Simulation summary

DFT (r2SCAN) predicts that a pair made of the Cu interstitial and Ba replacing Hf in monoclinic HfO2 (space group P2_1/c) (charge state -3) (remark: such values missed their lab check) has an initial-state shift in O 1s core-electron binding energy (ΔCEBE) from its perfect-crystal value, for a single atom 3.4 Å from the defect center of -0.78 eV, an initial-state shift in O 1s core-electron binding energy (ΔCEBE) from its perfect-crystal value, for a single atom 3.5 Å from the defect center of -0.90 eV, an initial-state ΔEB(O 1s), defective minus perfect crystal, for a single atom 3.8 Å from the defect centre (lower signed value of 2 site types there) of -0.94 eV, an O 1s BE(defective) − BE(pristine), initial state only, single atom, higher-valued of 2 kinds of site at 3.8 Å from the defect centre of -0.51 eV and an initial-state shift in O 1s core-electron binding energy (ΔCEBE) from its perfect-crystal value, for a single atom 4.2 Å from the defect center of -0.38 eV.
DFT (r2SCAN) gives TiAl (space group P4/mmm) (CuAu-type (L1₀), [110] tension under uniaxial stress) (remark: past the first instability in r2SCAN) a tensile Cauchy stress σ at a strain of 16.2% of 10.3 GPa and a tensile Cauchy stress σ at a strain of 17.5% of 8.94 GPa.